Na<sub>3</sub>FeF<sub>6</sub> [P2<sub>1</sub>/c], neutral iron vacancy, 40-atom cell, from the pure elements by r2SCAN+rVV10 (remark: doubtful: it includes the strain energy of another functional's geometry) -> formation energy 11.88 eV
Mg<sub>3</sub>La<sub>3</sub>Ir<sub>2</sub>Au [P31m] by vdW-DF-cx -> density of states within about 0.4 eV of the Fermi level 0.649 states/eV per atom
Rb<sub>2</sub>KMnF<sub>6</sub> [I4/m], neutral fluorine vacancy (4-fold site), 30-atom cell, from the pure elements by GGA-PBEsol -> formation energy 4.06 eV
trirutile Cr<sub>2</sub>TeO<sub>6</sub>, (001) surface plane, 9.1 Å film by r2SCAN+rVV10 -> calculated band gap 1.46 eV